Simulation summary

We ran HLE16 on the (110) facet of ordered Hg$_{0.5}$Zn$_{0.5}$Se in I$\bar{4}$2d, No. 122 (film thickness 10.4 Å) and found that its ionization potential (IP) is 7.12 eV.

We ran optB88-vdW on ZrTiI5Br in Cm and found that its E$_{f}$ is -1.48 eV per atom.

When an arsenic atom occupying a silicon lattice site in europium platinum silicide (EuPt$_{2}$Si$_{2}$) in C2/m, No. 12 (1/12 substitution) is calculated with DFT-r2SCAN, the energy of substitution is 0.31 eV.

When ZrNbO$_{4}$F in C2/m, No. 12 is calculated with DFT-PBEsol (remark: doubtful), the harmonic mean of the directional hole effective masses is 3.273 m₀.